Calculated properties

compound & system & functional & remark & result \\
\hline
the aqueous cleavage of the Zr-N bond of ZrF3-NHZr(OH)3 (a cluster model of the oxidised surface of a nitride of Zr) by F⁻ & 3 further explicit waters, etchant at 1 mol/L, a path on which the metal first binds the new group & PBE0-D3(BJ)/SMD//B3LYP-D4 & this method missed its lab check; the metal has fewer neighbors than in many solids, so may react far more easily than its film; the metal may hold too few waters; ωB97M-V's barriers on metals are below measured ones; forms with a further bridge, which can be much lower, were left out & Gibbs energy barrier at 25 °C (largest rise from the reactants or any minimum reached first) 77.3 kJ/mol; log10 of the Eyring rate per bond in s⁻¹ (25 °C, 1 mol/L of etchant) -0.7 \\
aqueous cleavage of the Si-N bond of SiH-NH at a corner of the cage Si4(NH)6, whose other corners bear H (a cluster model of silicon nitride) by acid hydrolysis with H3O⁺ & plus 3 explicit H2O, etchant conc. 1 M, proceeding associatively on a path other than the lowest found & ωB97M-V/SMD//B3LYP-D4 & this method missed its lab check; rough, as a constrained structure stands in for a saddle; a structure keeps a stray imaginary mode; ωB97M-V's Si-N barriers are far below those from measured etch rates & Gibbs energy barrier at 25 °C (largest rise from the reactants or any minimum reached first) 6.1 kJ/mol \\
Si-N hydrolysis in Si(NH$_2$)$_3$-NHSiH$_3$ (SiN cluster model, aqueous, ethylenediamine-assisted) & with 3 extra explicit water molecules and 1 M etchant, via an associative route & r2SCAN-D4/SMD//B3LYP-D4 & this method missed its lab check; probably overstates the barrier, as another protonated group would leave first; ωB97M-V's Si-N barriers are far below those from measured etch rates & Gibbs energy barrier at 25 °C (largest rise from the reactants or any minimum reached first) 61.9 kJ/mol; log10 of the Eyring rate per bond in s⁻¹ (25 °C, 1 mol/L of etchant) 1.9 \\
Si–Si cleavage through NH$_3$-assisted water attack on Si(SiH$_3$)F$_2$-SiH$_3$ (a molecular model of silicon) in aqueous solution & with 3 extra explicit water molecules and 1 M etchant, via an associative route & DLPNO-CCSD(T)/CBS//B3LYP-D4 plus ωB97M-V/SMD solvation & this method missed its lab check & Gibbs energy barrier at 25 °C (largest rise from the reactants or any minimum reached first) 47.6 kJ/mol; log10 of the Eyring rate per bond in s⁻¹ (25 °C, 1 mol/L of etchant) 4.4 \\
the aqueous cleavage of the Ge-O bond of Ge(OGeH3)(OH)2-OGeH3 (a cluster model of GeO2) by water & 3 further explicit waters, in pure water, associative path & r2SCAN-D4/SMD//B3LYP-D4 & this method missed its lab check & Gibbs energy barrier at 25 °C (largest rise from the reactants or any minimum reached first) 47.1 kJ/mol; log10 of the Eyring rate per bond in s⁻¹ (25 °C, in pure water) 4.5 \\
the aqueous oxidation of the Si-H bond of Si(GeH3)3-H (a cluster model of SiGe) by peracetic acid & 3 further explicit waters, etchant at 1 mol/L, one-step oxidation & LC-ωPBE-D3(BJ)/SMD//B3LYP-D4 & this method missed its lab check; B3LYP-D4 and ωB97M-V disagree, so the saddle may be misplaced & Gibbs energy barrier at 25 °C (largest rise from the reactants or any minimum reached first) 160.1 kJ/mol; log10 of the Eyring rate per bond in s⁻¹ (25 °C, 1 mol/L of etchant) -15.2 \\
reaction of Si(OH)$_3$-NH$_2$ (SiN cluster model) with liquid water to break the Si-N bond & no further explicit waters, etchant at 1 mol/L, associative path & r2SCAN-D4/SMD//B3LYP-D4 & this method missed its lab check; ωB97M-V's Si-N barriers are far below those from measured etch rates & Gibbs energy barrier at 25 °C (largest rise from the reactants or any minimum reached first) 77.0 kJ/mol; log10 of the Eyring rate per bond in s⁻¹ (25 °C, in pure water) -0.7 \\
H$_3$PO$_4$-assisted Si(NH$_2$)$_2$(OH)-NH$_2$ + H2O reaction (aqueous Si–N cleavage, silicon nitride cluster model) & with 3 extra explicit water molecules and 1 M etchant, via an associative route & ωB97M-V/SMD//B3LYP-D4 & this method missed its lab check; ωB97M-V's Si-N barriers are far below those from measured etch rates & Gibbs energy barrier at 25 °C (largest rise from the reactants or any minimum reached first) 32.9 kJ/mol; log10 of the Eyring rate per bond in s⁻¹ (25 °C, 1 mol/L of etchant) 7.0 \\
Si-H bond breaking by aqueous OH⁻ etchant on silicon (Si(SiH$_3$)$_2$(OH)-H cluster model) & with 3 extra explicit water molecules and 1 M etchant, via an associative route & LC-ωPBE-D3(BJ)/SMD//B3LYP-D4 & this method missed its lab check & Gibbs energy barrier at 25 °C (largest rise from the reactants or any minimum reached first) 56.0 kJ/mol; log10 of the Eyring rate per bond in s⁻¹ (25 °C, 1 mol/L of etchant) 3.0 \\
HF-induced splitting of Si(NH$_2$)$_3$-NHSi(CH$_3$)$_3$ (SiCN model cluster) at its Si–N bond with H$_3$O⁺ as co-reactant under aqueous conditions & 3 more waters included explicitly, 1 mol dm⁻³ etchant with its components already associated, proceeds associatively, not by the lowest path found & r2SCAN-D4/SMD//B3LYP-D4 & this method missed its lab check; ωB97M-V's Si-N barriers are far below those from measured etch rates & Gibbs energy barrier at 25 °C (largest rise from the reactants or any minimum reached first) 54.4 kJ/mol \\
aqueous-phase reaction of HF, aided by H$_3$O⁺, with the silicon nitride model compound Si(NHSiH$_3$)$_3$-NH$_2$ to break the Si–N bond & microsolvated by 3 additional H2O, c(preassociated etchant) = 1 mol/L, associative path & LC-ωPBE-D3(BJ)/SMD//B3LYP-D4 & this method missed its lab check; ωB97M-V's Si-N barriers are far below those from measured etch rates & Gibbs energy barrier at 25 °C (largest rise from the reactants or any minimum reached first) 46.2 kJ/mol; log10 of the Eyring rate per bond in s⁻¹ (25 °C, 1 mol/L of preassociated etchant) 4.7 \\
Si-N bond scission by aqueous H$_3$PO$_4$ in Si(NH$_2$)$_2$F-NHSiH$_3$ (a model cluster for Si3N4) & plus 6 explicit H2O, etchant conc. 1 M, proceeding associatively on a path other than the lowest found & PBE0-D3(BJ)/SMD//B3LYP-D4 & this method missed its lab check; ωB97M-V's Si-N barriers are far below those from measured etch rates & Gibbs energy barrier at 25 °C (largest rise from the reactants or any minimum reached first) 32.7 kJ/mol \\